According to PBEsol, a neutral missing arsenic atom (v_As) (site 5 of 5) in orthorhombic In4Ga2PAs5 in No. 25 (24-atom host supercell) has an average outward relaxation of the first-neighbor shell around the defect of -0.160 Å and a maximum displacement of a host atom from its unrelaxed position of 1.144 Å.
According to r2SCAN, a neutral As vacancy (4-fold site) in Ca2AgCu4As3 in P-4m2 (30-atom cell) has an average outward relaxation of the first-neighbor shell around the defect of 0.178 Å and a maximum displacement of a host atom from its unrelaxed position of 0.225 Å.
At the PET-OMat-S (machine-learned potential) level, hexagonal La6IrSn2 in No. 189 shows a bulk elastic modulus of 48 GPa.
At the r2SCAN-L level, zinc on the boron site (site 2 of 2) in strontium tetraborate (SrB₄O₇) in Pmn2₁ (1 out of 16) shows a M_tot per cell of 1 μ_B and a largest atomic spin magnetic moment of 0.324 μ_B.